Sc₃PdO in No. 63 by SevenNet-l3i5 (machine-learned potential) -> lowest optical phonon frequency at Γ (imaginary shown as negative) 53.46 1/cm
BaY₂Ag₃ in No. 123 by DFT (PBEsol) -> lowest optical phonon frequency at Γ (imaginary shown as negative) 48.56 1/cm
Rb₂AgCoCl₆ in No. 164 by DFT (PBEsol) -> lowest optical phonon frequency at Γ (imaginary shown as negative) 46.48 1/cm
TaCo₆Si₆ in No. 191 by PET-OMat-S (machine-learned potential) -> lowest optical phonon frequency at Γ (imaginary shown as negative) -88.87 1/cm
ScCoBN in No. 129 by DFT (PBEsol) -> lowest optical phonon frequency at Γ (imaginary shown as negative) 156.7 1/cm
BaSrIn in No. 216 by MACE-MPA-0 (machine-learned potential) -> lowest optical phonon frequency at Γ (imaginary shown as negative) 64.92 1/cm
ZrSnS₄ in No. 26 by PET-OMAD-S+D3(BJ) (machine-learned potential) -> lowest optical phonon frequency at Γ (imaginary shown as negative) 32.47 1/cm
K₂Sn₃Te₅ in No. 12 by DFT (PBEsol) -> lowest optical phonon frequency at Γ (imaginary shown as negative) 13.66 1/cm